Computed values

According to TASK, O_i point defect near the interface of a-HfO2 on a-In3GaZn2O8 (4.3 Å into the amorphous In3GaZn2O8 from interface 2, bonded to 2 In + 2 Zn at charge +2, bonded to 3 In + 1 Zn at charge -2) (remark: one site in one model; the glass itself may hold the carrier; the defect moves or rebonds away from this site; its depth differs with its charge; the same calculation in HSE06 missed its lab check) has a Fermi level above the amorphous In3GaZn2O8 VBM at which charge states +2 and +1 have equal formation energy of 0.13 eV.